Cu2Sb-type MnAlGe, substitutional Sb on the Al site (Sb_Al), 1/8 substitution by BEEF-vdW (remark: doubtful: it includes the strain energy of another functional's geometry) -> energy of substitution 1.81 eV
SrMgAu2Zn2 (P-3m1), (11-20)-oriented surface, 9.0 Å thick film by PBEsol -> surface energy σ 0.99 J m⁻²